Calculated properties

Q: What does HSEsol give for neutral Se_Cr in rhombohedral Cr3Se8 [R-3] (cell size N_atoms = 33)?
A: The total magnetic moment per cell is 20.18 μB and the highest spin magnetic moment among all atomic sites is 3.041 μB.